Crystal & Symmetry & System & Theory & Remark & Result & experiment \\
\hline
cubic NiPtSi & F$\bar{4}$3m & - & r2SCAN & - & volume 14.4 Å³/atom & - \\
orthorhombic AgAlSSe & I2$_{1}$2$_{1}$2$_{1}$ & -3% biaxial strain in the (001) plane, other dimensions held & r2SCAN & - & computed band gap 2.35 eV & - \\
monoclinic CaO$_{4}$Zn$_{3}$ & Pm & - & rigid-ion Morse (force field) & - & bulk modulus 119 GPa & - \\
hexagonal Pb$_{2}$W & P6$_{2}$22 & - & rev-vdW-DF2 & - & computed band gap 0.00 eV & - \\
6H-CSi & - & started as P63mc (form 1) & PBEsol & - & energy relative to the P3m1 structure -0.24 meV/atom & - \\
cubic CoMnPb & F$\bar{4}$3m & - & PBE & - & net moment 1.16 μB/atom & - \\
monoclinic AlIn$_{3}$O$_{6}$ & Cm & at 4 GPa & PBE & - & lattice constant a 12.96 Å; lattice constant b 3.289 Å; lattice constant c 6.056 Å; density 6.053 g/cm³; mean distance to the nearest neighbour 1.967 Å & - \\
In2AlGaN4 (indium aluminum gallium nitride) & Cm, No. 8 & -1% biaxial strain in the (100) plane & GFN1-xTB (tight binding) & - & energy relative to the unstrained cell 1.661 meV/atom; mean in-plane stress, positive in tension -1.697 GPa & - \\
tetragonal Au$_{9}$InSbSn & P4mm & - & PBE+D3(BJ) & - & density of states within about 0.4 eV of the Fermi level 0.341 states/eV per atom & - \\
orthorhombic GeNi$_{2}$ & - & +2.25% shear strain between [010] and [001] & PBE & - & computed band gap 0.00 eV & - \\
GeI$_{4}$Sn & - & isolated sheet & PBE & - & electron affinity 3.96 eV & - \\
orthorhombic Ag$_{3}$Sn & - & - & LAK & - & density of states within about 0.2 eV of the Fermi level 0.272 states/eV per atom & - \\
Au3Ag2In2Bi3 & C2/m & +3% shear strain between [100] and [010] & PBEsol & doubtful: the k-mesh, or the interpolation on it, may be too coarse & density of states within about 0.2 eV of the Fermi level 0.422 states/eV per atom & - \\
Mo3ReS4Se4 & Pm & +1.2% biaxial strain in the (001) plane & r2SCAN+D3(BJ) & - & volume 19.4 Å³/atom & - \\
gamma-ClCu & - & -2% uniaxial strain along [001] & GW (G0W0@PBE) & - & computed smallest direct gap 1.667 eV & unstrained ClCu (F-43m): band gap 3.4 eV (0 K) \\
trigonal N$_{4}$Ti$_{2}$WZr & P$\bar{3}$m1 & - & PET-OMat-S (machine-learned potential) & - & lowest optical phonon at the zone centre (negative if imaginary) 91.40 cm⁻¹ & - \\
AlB2-type B$_{2}$Y & P6/mmm & - & PBEsol & - & elastic Debye temperature 800.4 K & - \\
GaIn$_{5}$Se$_{6}$ & - & isolated sheet, +2% biaxial strain in its plane & BLYP & - & ionization energy 5.58 eV & - \\
monoclinic Ag$_{2}$Co$_{3}$O$_{8}$Ta & C2/m & - & PBE+U & - & energy of formation -1.48 eV/atom & - \\
orthorhombic O$_{2}$Si & Ima2 & +4.5% shear strain between [001] and [100] & Vashishta (force field) & - & energy relative to the unstrained cell 1.424 meV/atom; shear stress 0.590 GPa & - \\
hexagonal Ni$_{2}$SSe & P$\bar{6}$m2 & - & r2SCAN+rVV10 & without LO-TO splitting & top optical phonon 248 cm-1 & - \\
tetragonal CdNiZn$_{2}$ & P4/mmm & - & PBE & - & volume 15.4 Å³/atom & - \\
LaBiFe2O6 & R3 & +1% biaxial strain in the (0001) plane & PBE & - & volume 12.7 Å³/atom & - \\
Cs2ClBr & P4/mmm & - & HSE06@PBE & - & computed band gap 5.56 eV & - \\
quaternary Heusler VMnCoAl & F-43m & - & PBE & - & energy of formation -0.40 eV/atom & - \\
LiTiO2 & P4/mmm & - & LAK & - & density of states within about 0.2 eV of the Fermi level 0.294 states/eV per atom; mean Fermi velocity 5.108 10⁵ m/s & - \\
trigonal Cl$_{2}$INa$_{3}$ & P$\bar{3}$m1 & +1.6% biaxial strain in the (0001) plane & GW (G0W0@LDA) & - & computed smallest direct gap 5.120 eV & - \\
α-N$_{4}$Si$_{3}$ & - & +2.4% biaxial strain in the (10-10) plane & PBE & - & energy relative to the unstrained cell 16.66 meV/atom; mean in-plane stress, positive in tension 10.28 GPa & - \\
Ga$_{2}$SeTe$_{2}$ & - & isolated sheet & PBE & - & lowest optical phonon at the zone centre (negative if imaginary) -42.28 cm⁻¹ & - \\
Pd5Al3 & Pbam & +1.5% biaxial strain in the (010) plane & MEAM (force field) & - & volume 13.8 Å³/atom & - \\
hexagonal MoS$_{2}$Te$_{2}$W & P$\bar{6}$m2 & -0.8% biaxial strain in the (0001) plane & r2SCAN+rVV10 & - & energy relative to the unstrained cell 1.694 meV/atom; mean in-plane stress, positive in tension -1.683 GPa & - \\
PbHgSeTe & Pmm2 & - & SCAN & doubtful: it includes the strain energy of another functional's geometry & energy of formation -0.17 eV/atom & - \\